Compound & Space group & Case & Functional & Remark & Surface formation energy [J/m^2] \\
\hline
(001) monoclinic Sc$_{2}$Hf$_{2}$N$_{3}$ surface & No. 12 & 10.8 Å slab & MACE-MPA-0 (machine-learned potential) & - & 1.3 \\
(010) orthorhombic Ta$_{5}$Pt surface & No. 65 & 13.5 Å slab & r2SCAN & - & 3.1 \\
MgTiIrGa & F-43m & (110) surface, 15.3 Å film & PBEsol & - & 1.8 \\
(11-20) rhombohedral Ca$_{2}$AuO$_{2}$Br surface & No. 166 & 3.8 Å slab & PBEsol & - & 0.6 \\
CrPd2Au6 & C2/m & (001) surface, 12.1 Å film & r2SCAN & not the ground state & 1.2 \\
ZnHfN2 & P3m1 & (11-20) surface, 6.5 Å film & PET-OMat-S (machine-learned potential) & - & 1.4 \\
Mg2ZnN2 & I4/mmm & (110) surface, 11.1 Å film & r2SCAN+D3(BJ)-ATM & - & 0.9 \\
(100) tetragonal YScAs surface & No. 129 & 10.2 Å slab & PBEsol & - & 1.3 \\
(11-20) rhombohedral ordered Mg$_{0.2}$Cd$_{0.8}$Se$_{0.4}$Te$_{0.6}$ surface & No. 160 & 4.5 Å slab & r2SCAN & - & 0.3 \\
(10-10) trigonal LiYCu$_{2}$P$_{2}$ surface & No. 164 & 13.6 Å slab & BEEF-vdW & doubtful: it includes the strain energy of another functional's geometry & 1.4 \\
(100) tetragonal IrPdZnSn surface & No. 119 & 10.3 Å slab & SevenNet-0 (machine-learned potential) & - & 0.9 \\
(11-20) rhombohedral CoNiSn$_{4}$ surface & No. 166 & 8.7 Å slab & r2SCAN+rVV10 & doubtful: it includes the strain energy of another functional's geometry & 1.1 \\
(100) tetragonal WPt$_{2}$Ni surface & No. 139 & 9.5 Å slab & r2SCAN & - & 2.7 \\
(11-20) trigonal CsNaPH surface & No. 156 & 20.3 Å slab & optB86b-vdW & doubtful: it includes the strain energy of another functional's geometry & 0.4 \\
Ta8Nb3 & C2/m & (110) surface, 4.4 Å film & HSE06 & doubtful: it includes the strain energy of another functional's geometry & 2.7 \\
BaScAu & P4/nmm & (101) surface, 12.1 Å film & HSE06 & doubtful: it includes the strain energy of another functional's geometry & 0.7 \\
Ti2SnN & R3m & (11-20) surface, 7.7 Å film & PET-MAD-S 1.6 (machine-learned potential) & - & 1.8 \\
(110) orthorhombic BaSr$_{3}$Pd surface & No. 36 & 22.2 Å slab & PBEsol & - & 0.5 \\
(101) tetragonal Ta$_{5}$Rh$_{4}$Pt surface & No. 123 & 5.6 Å slab & r2SCAN & - & 2.8 \\
(0001) hexagonal CoAl$_{3}$ surface & No. 194 & 15.0 Å slab & PET-OMat-S (machine-learned potential) & - & 1.3 \\
(110) cubic Pd$_{2}$AuBi surface & No. 225 & 7.0 Å slab & HISS & doubtful: it includes the strain energy of another functional's geometry & 0.8 \\
(11-20) rhombohedral Ru$_{2}$IrCo$_{4}$ surface & No. 160 & 3.9 Å slab & vdW-DF-C09 & doubtful: it includes the strain energy of another functional's geometry & 3.4 \\
MgRhNiIn & F-43m & (110) surface, 4.4 Å film & PET-OMat-S (machine-learned potential) & - & 1.1 \\
(001) tetragonal Fr$_{2}$SnI$_{4}$ surface & No. 139 & 9.6 Å slab & r2SCAN+SOC & doubtful: it includes the strain energy of another functional's geometry & 0.1 \\
(110) monoclinic FeCo$_{4}$Ni$_{8}$ surface & No. 12 & 9.5 Å slab & PBEsol & - & 3.0 \\
CaMgAuIn & Cmc21 & (010) surface, 10.4 Å film & PET-OMAD-S (machine-learned potential) & - & 0.7 \\
GdSi & Pnma & (010) surface, 5.8 Å film & HSE06 & doubtful: it includes the strain energy of another functional's geometry & 1.1 \\
Pt3Cu2In & Cmmm & (010) surface, 6.0 Å film & PET-OMat-S (machine-learned potential) & - & 1.3 \\
Cd2Mn3O8 & C2/m & (110) surface, 10.0 Å film & r2SCAN & not the ground state & 1.2 \\
(110) tetragonal Pt$_{5}$PdCu$_{4}$ surface & No. 123 & 3.9 Å slab & HSE06 & doubtful: it includes the strain energy of another functional's geometry & 1.9 \\
(10-10) hexagonal Sr$_{6}$SiSn$_{2}$ surface & No. 189 & 22.4 Å slab & PET-MAD-S 1.6 (machine-learned potential) & - & 0.7 \\
(110) orthorhombic HfTi$_{2}$Se surface & No. 63 & 9.9 Å slab & PBEsol & - & 2.1 \\